Simulation summary

Task: estimate the RPBE//r²SCAN+rVV10 result for the reaction N-H* + Ru(dmbd)(CO)3 → N-Ru(CO)3(dmbd·H)* (Ru(dmbd)(CO)3 = tricarbonyl(2,3-dimethylbutadiene)ruthenium) on TiN(111) surface with 1 ML of NH at the lattice positions of the next N layer (0.93 nm² periodic slab model) (remark: r2SCAN+rVV10 missed its lab check on barriers; a structure isn't fully relaxed; crowded by its periodic images; the path was followed in a higher electronic state).
Answer: activation energy from the adsorbed state 2.86 eV and transition-state level, with the zero of energy at the separated reactants 3.21 eV

Task: estimate the ωB97M-V//r²SCAN+rVV10 result for the reaction C6H4N3* + H2O → benzotriazole + OH* at a full inhibitor layer of benzotriazole (bound by benzotriazole + OH* → C6H4N3* + H2O; 4.2 per nm²) on OH-terminated amorphous HfO₂ (6.7 OH nm⁻²) (1.19 nm² periodic slab model) (remark: r2SCAN+rVV10 missed its lab check on layers' densities and losses; one patch of a glass that a learned potential made).
Answer: activation energy from the adsorbed state 0.44 eV, transition-state level, with the zero of energy at the separated reactants -0.63 eV, adsorbed-product state energy with respect to the isolated reactants -0.74 eV, reaction energy between isolated reactants and isolated products 0.30 eV and energy cost of desorbing the volatile by-product 1.04 eV